crystal  symmetry  theory  result
TlMnF4·H2O  C2/c, no. 15  r2SCAN+U  44 component of the elastic stiffness tensor in Voigt notation 7.1 GPa; 55 component of the elastic stiffness tensor in Voigt notation 17.3 GPa; 66 component of the elastic stiffness tensor in Voigt notation 15.8 GPa; 15 component of the elastic stiffness tensor in Voigt notation 16.4 GPa; 25 component of the elastic stiffness tensor in Voigt notation 1.3 GPa; 35 component of the elastic stiffness tensor in Voigt notation 8.4 GPa
Sr2Cu2In  Cmmm, no. 65  r2SCAN meta-GGA  plasma frequency ωp 4.67 eV; √⟨v_F²⟩ 5.98 ×10⁵ m/s; figure of merit ρ0λ 15.0 ×10⁻¹⁶ Ω m²; lowest Drude plasma frequency 4.09 eV; maximum Drude plasma frequency 4.95 eV; best-axis ρλ 13.1 ×10⁻¹⁶ Ω m²